First-principles data

Rb₂Co₂PtS₄ (space group Fmmm) / DFT-r2SCAN / electron density of states mass 1.8 m_e / effective density of conduction states at 300 K 5.8e+19 per cm³ / distance to the next conduction band of its spin 0.16 eV / hole mass 6.2 m_e / hole density of states mass 6.1 m_e / effective density of valence states at 300 K 3.7e+20 per cm³
AgHg₂Br₅ (space group Cm) / r2SCAN+rVV10 / electron density of states mass 0.38 m_e / effective density of conduction states at 300 K 5.9e+18 per cm³ / distance to the next conduction band 1.00 eV / hole mass 1.3 m_e / hole density of states mass 2.5 m_e / effective density of valence states at 300 K 9.8e+19 per cm³
Sr₂GeS₄ (space group Pnma) / r2SCAN+rVV10 / electron density of states mass 0.68 m_e / effective density of conduction states at 300 K 1.4e+19 per cm³ / distance to the next conduction band 0.19 eV / hole mass 0.94 m_e / hole density of states mass 1.6 m_e / effective density of valence states at 300 K 4.9e+19 per cm³
Tl₂Zn₂CrSe₄ (space group C2/m) / r2SCAN+rVV10 / electron density of states mass 1.1 m_e / effective density of conduction states at 300 K 3e+19 per cm³ / distance to the next conduction band of its spin 0.26 eV / hole mass 1.8 m_e / hole density of states mass 2.7 m_e / effective density of valence states at 300 K 1.1e+20 per cm³
Cs₂TiO(P₂O₇) (space group P2₁2₁2₁) / DFT-r2SCAN / electron density of states mass 8.1 m_e / effective density of conduction states at 300 K 5.8e+20 per cm³ / distance to the next conduction band 0.00 eV / hole mass 20 m_e / hole density of states mass 13 m_e / effective density of valence states at 300 K 1.2e+21 per cm³
ZrSb(PO4)3 (space group R3c) / DFT-r2SCAN / electron density of states mass 0.51 m_e / effective density of conduction states at 300 K 9.2e+18 per cm³ / distance to the next conduction band 2.08 eV / hole mass 7.1 m_e / hole density of states mass 11 m_e / effective density of valence states at 300 K 8.8e+20 per cm³
CsLiYBr5 (space group C2/c) / r2SCAN+rVV10 / electron density of states mass 2.8 m_e / effective density of conduction states at 300 K 1.2e+20 per cm³ / distance to the next conduction band 0.10 eV / hole mass 7.6 m_e / hole density of states mass 11 m_e / effective density of valence states at 300 K 9.4e+20 per cm³
Al₅P₃Se₃ (space group Pmm2) / DFT-r2SCAN / electron density of states mass 0.41 m_e / effective density of conduction states at 300 K 6.6e+18 per cm³ / distance to the next conduction band 0.17 eV / hole mass 0.95 m_e / hole density of states mass 2.2 m_e / effective density of valence states at 300 K 8.4e+19 per cm³
Ba₂MgZrSe₅ (space group Cmc2₁) / r2SCAN+rVV10 / electron density of states mass 1.1 m_e / effective density of conduction states at 300 K 2.7e+19 per cm³ / distance to the next conduction band 0.15 eV / hole mass 1.3 m_e / hole density of states mass 1.3 m_e / effective density of valence states at 300 K 3.7e+19 per cm³
KBiCuBr₆ (space group C2) / r2SCAN+rVV10 / electron density of states mass 6.0 m_e / effective density of conduction states at 300 K 3.7e+20 per cm³ / distance to the next conduction band of its spin 2.59 eV / hole mass 7.5 m_e / hole density of states mass 9.4 m_e / effective density of valence states at 300 K 7.2e+20 per cm³
indium sesquiselenide (In₂Se₃) (space group Imm2) / r2SCAN+rVV10 / electron density of states mass 0.14 m_e / effective density of conduction states at 300 K 1.3e+18 per cm³ / distance to the next conduction band 2.13 eV / hole mass 0.90 m_e / hole density of states mass 1.7 m_e / effective density of valence states at 300 K 5.6e+19 per cm³
SnGe₆Se₈ (space group R3̄) / r2SCAN+rVV10 / electron density of states mass 1.4 m_e / effective density of conduction states at 300 K 4.2e+19 per cm³ / distance to the next conduction band 1.24 eV / hole mass 1.5 m_e / hole density of states mass 5.0 m_e / effective density of valence states at 300 K 2.8e+20 per cm³